formula & space group & method & remark & result \\
\hline
Cs2NdTmSe4 & P2/m & r2SCAN+rVV10 shifted to the HSE06 gap & 4f levels left out & calculated absorption edge offset above E_g 0.55 eV; photon energy hν at the 10 per micron onset of direct absorption 3.29 eV; direct contribution to the absorption coefficient at 589 nm 0.00 per μm; η_max of an ideal 0.5 μm thick solar cell (direct transitions only) 3.9 % \\
CuCrIrO₆ & Cc & r2SCAN+U & - & mean Bader effective charge Q_B of Cu 1.33 e; mean Bader effective charge Q_B of Cr 2.08 e; mean Bader effective charge Q_B of Ir 2.19 e; mean Bader effective charge Q_B of O -0.93 e \\